When a-InGaZnO4:H_i (model 4 (168 atoms/cell)) is calculated with HISS (remark: a learned potential made the glass; not checked against measurements), the energy below the CB edge at which the formation energies of the most stable +1 site and the most stable -1 site cross (hydride only for charge -1) is -0.55 eV and the depth of the thermodynamic transition level ε(+1/-1) below the CBM, using the most stable site for each charge is -0.43 eV.